DFT results

## In-Ga-O in the amorphous phase (In:Ga at. ratio 2:1), Ga atom (with a share of the trapped electrons; neighbours O at 1.85, 1.88 and 1.90 Å; nearest metal In at 2.62 Å; 2.1 Å from the defect) at an O vacancy holding one H (charge -1; as H on metal; the missing O was bonded to 1 In and 2 Ga; nearest metals In at 1.5 Å, Ga at 2.1 Å, Ga at 2.1 Å, In at 3.2 Å and Ga at 3.4 Å)
HSE06 ΔSCF on r2SCAN geometries results
remark: not checked against measurements; a learned potential made the glass; the structure isn't a minimum in HSE06; it may ionize in a larger cell; metals trap two of the electrons, and in HSE06 such forms are almost never as stable as charge +1; without the cell's charged background, about 0.2 eV higher per unit of positive charge
Ga 2p core-level binding energy shift relative to the Ga average in the defect-free film: -0.68 eV

## reaction Ni(tmeda)Cl2* → Ni(CH3N(CH2)CH2CH2N(CH3)CH3)Cl2* + H* on Ni/Si-terminated NiSi(111) precovered with 7.8 Ni per nm², 1.54 nm² cell, tmeda: tetramethylethylenediamine
harmonic transition-state theory on RPBE//rev-vdW-DF2 results
remark: an adsorbed state may be short-lived; it may split as it lands; may be too fast, as any rise to the separated fragments isn't counted; may be bound too weakly, as this method favours another spin
log10(k_f/s⁻¹) at 200 °C: 1.1
log10(k_f/s⁻¹) at 300 °C: 3.1
log10(k_f/s⁻¹) at 400 °C: 4.5

## Ru2Al3 (I4/mmm), freestanding [100]-oriented nanowire, 0.92 nm in diameter,, 15 atoms/cell, cell formula Al9Ru6
PBEsol on rescaled r2SCAN geometries results
remark: not checked against measurements
energy ΔE above the bulk crystalline phase (T = 0 K): 0.972 eV per atom
effective surface energy γ_eff at 0 K (excess energy per nominal area): 2.65 J/m^2

## 4H-polytype SiC(0001) with every topmost Si atom bearing one OH, ordered monolayer of the aminosilane C8H21NSi (O-H* + R-SiMe2(NMe2) → O-SiMe2R* + HNMe2, R = butyl), packing density 2.04 molecules/nm², 1 per supercell
BEEF-vdW on rev-vdW-DF2 geometries results
remark: this kind of calculation missed its lab check; on the hexagonally stacked one of this polytype's two terraces; such changes were mostly too negative; the uncoated slab has two close forms, which differ in work function
coating-induced work function change Δφ from the vacuum level shift under flat-band conditions: 0.05 eV

## reaction Ru(PhEt)(chd)* + O* → Ru(chd)* + cyclo[C(CH2CH3)CH(O)CHCHCHCH]* on Ru(10-15) precovered with 5.9 O per nm², 1.69 nm² cell, PhEt: ethylbenzene, chd: 1,3-cyclohexadiene
r2SCAN+rVV10//rev-vdW-DF2 results
remark: the same calculation in rev-vdW-DF2 missed its lab check on clean surfaces' barriers; the layer rearranges into a higher form than its reference, and a lower one may exist; the search may have missed a lower arrangement of the layer; the clean surface's value is doubtful; the barrier may be too low, as DFT didn't follow the whole path; the clean surface was searched harder than the layer; only an estimate, as no saddle converged; the clean surface's cell may differ in width
change in transition-state energy from the clean surface, with both energies relative to the gas: 1.84 eV

## α-Al2O3 (R-3c), La_Al–Cu_i complex, charge 0, spin 1/2, about C1 symmetry, nucleus: O with 3 Al at 1.78 to 1.92 Å and 1 Cu at 1.95 Å, 1.95 Å from the atom with the most spin
r2SCAN on HSE06 geometries results
remark: this charge is never the stable one; in a test radical the isotropic part was over 25% off the all-electron value
isotropic hyperfine interaction with the oxygen-17 nucleus: -173 MHz
¹⁷O anisotropic hfi parameter (A∥ − a)/2: -22.2 MHz

## B/P co-doped amorphous silica (3 B and 2 P per 14 Si, Si28B6P4O75 supercell), reaction B-O + HBr → B-Br + H-O of one molecule with one B-O bond, attack on B in one BO3 unit, breaking a representative 1.38 Å bond to the O that bridges 1 B and 1 P at 142°
r2SCAN+rVV10 results
remark: barely checked against measurements; the glass is a bond-switching model; probably about 0.2 eV too low, to judge by coupled cluster on molecules; a higher saddle may lie on the way
TS energy (relative to the isolated molecule and bare glass): 1.51 eV
E_act with respect to the molecule's most favorable state next to the bond: 1.55 eV

## bare AlN(10-10), Al atom (in C4H10Al; bonded to 2 C, and to 2 N of the surface) of reacted AlEt3 (split into C4H10Al (on Al and N) and C2H5 (on Al)), coverage 1.08 per nm²
PBEsol ΔSCF on r2SCAN+rVV10 geometries results
remark: its lab check passed, but had no case like this; other products may be lower
E_B(Al 2p3/2) − E_B(substrate Al 2p3/2): 0.88 eV

## H-covered Co(0001) at a coverage of 9.5 H atoms/nm², starting from the clean surface, periodic surface cell, 0.63 nm² in area
r2SCAN+rVV10 results
remark: from a provisional projection
average back-bond ICOHP to Co before surface modification (bonds that stay intact, surface Co that receives 2 added H): -1.26 eV
ICOHP_avg,after of retained Co–Co back bonds for surface Co coordinated by 2 added H: -1.11 eV

## β-Si3N4, Ti_Si–Va_N complex, N site in a shell of 3 Si, mean radius 1.73 Å, charge states +1 and 0 with net moments of 0 μB and 1 μB respectively
DD-r2SCAN results
(0/+) defect level above the top of the valence band: 2.30 eV
(0/+) defect level below the bottom of the conduction band: 4.65 eV

## amorphous SiO2 with 4.1 OH/nm², band of the symmetric C-H stretch of CH3 bonded to C (mixed with the symmetric C-H stretch of CH2 bonded to C and O; one mode per cell) at the reacting site after the step O-H* + SiMe3(OEt) → O-SiMe2(OEt)* + CH4, computational cell 1.5 nm² in area
PBEsol results
remark: such values missed their lab check in r2SCAN+rVV10; one small patch, and a learned potential made the glass; the product may have lower forms
harmonic vibrational wavenumber ν̃: 2958 cm⁻¹

## CCF3 on O-precovered Ir(111) (5.8 O/nm²), slab area 1.03 × 10⁻¹⁴ cm² per cell
rev-vdW-DF2 results
shortest C-Ir distance (adsorbate C, surface Ir): 2.01 Å
carbon–carbon bond length in the adsorbate: 1.51 Å
intramolecular C–F bond length of the adsorbed species: 1.35 Å

## the transition state of the gas-phase ligand exchange Nb(N(CH3)2)5 + SiH2Cl2 → Nb(N(CH3)2)4Cl + SiH2ClN(CH3)2, singlet path
ωB97X-D3(BJ) results
abs(ν_imag): 40 cm⁻¹
overall charge on the first reactant's atoms by Hirshfeld (stockholder) partitioning: 0.26 e

## a free-standing (001) film of 6 cation layers cut from antipolar orthorhombic (Pbca) ZrO2, indexed on a 10.1 × 5.3 × 5.1 Å cell, bare, doped with 1 Sr for Zr and 1 O vacancy per 53 Å² cell, dopants in the middle layers
one-shot HSE06 on r2SCAN+rVV10 orbitals and geometries results
remark: not checked against measurements; the doped film is only metastable; the k-mesh can miss a band edge
higher of the two faces' vacuum levels minus the valence band edge energy: 8.05 eV
surface ionization potential on the side where the vacuum level lies lower: 7.76 eV
electron affinity (E_vac − E_C), higher-E_vac face: 2.99 eV
electron affinity of the surface with the lower vacuum level: 2.70 eV
calculated band-gap energy (counting any surface states): 5.06 eV

## hydroxylated monoclinic ZrO2(-111), with 4.5 bridging OH per nm², O atom (in C9H17N2O3Zr; bonded to C and O, and to Zr of the surface) of the adsorbed product of the step O-Zr(C5H5)(NMe2)2* + O3 → O-Zr(C5H5)(NMe2)(NMeCH2-OOOH)* (earlier: ZrCp(NMe2)3 binds at O-H and loses NMe2 as HNMe2), coverage 0.75 per nm²
PBEsol ΔSCF on r2SCAN+rVV10 geometries results
remark: its lab check passed, but had no case like this; the product may have lower forms; less sure, as electrons probably drifted into a level that the hole pulls down
binding energy E_b of the oxygen 1s level with respect to the vacuum level of the surface without adsorbates (calibrated to one measured line): 538.00 eV
E_B(O 1s) − E_B(substrate O 1s): 3.17 eV

## monoclinic HfO2, C_O–Cu_i complex, charge 0, spin 1/2, on the O site with 4 Hf at a mean 2.20 Å, about C1 symmetry, nucleus: Hf with 6 O at 2.04 to 2.31 Å and 1 C at 2.21 Å, 2.21 Å from the atom with the most spin
PBEsol on HSE06 geometries results
N↑ − N↓ in the atom's Voronoi cell: 0.012 electrons